formula; space group; functional; remark; result
scandium indium oxide (ScIn3O6); R3; DFT-PBEsol; doubtful: it includes the strain energy of another functional's geometry; formation enthalpy -2.15 eV atom⁻¹
ordered AlSe0.75S0.25; P3m1; DFT (LDA); -; electron effective mass m* 0.68 m_0
ordered ZnSe0.8Te0.2; I-4m2; revPBE+D3(BJ); -; formation enthalpy -0.58 eV atom⁻¹
Ge3 Ni1 O8 Rb1; C2; PBE+U; -; formation enthalpy -1.87 eV atom⁻¹